{"compound": "BH* dissociation to B* and H* on the Ir(100) surface", "method": "optB88-vdW//rev-vdW-DF2", "remark": "the same calculation in rev-vdW-DF2 missed its lab check; the saddle is mainly another motion than the bond's breaking", "forward barrier Ea,fwd, referenced to the adsorbed reactant [eV]": 0.26}
{"compound": "acac elimination, SiH3OC(CH3)(CHC(CH3)(O))* → acac* + SiH3*, on Ni/Si-terminated NiSi(010) (b < a < c axis convention)", "system": "acac: acetylacetonate", "method": "r²SCAN+rVV10//rev-vdW-DF2", "remark": "the same calculation in rev-vdW-DF2 missed its lab check; a lower, chelated state may have been missed", "forward barrier Ea,fwd, referenced to the adsorbed reactant [eV]": 0.88}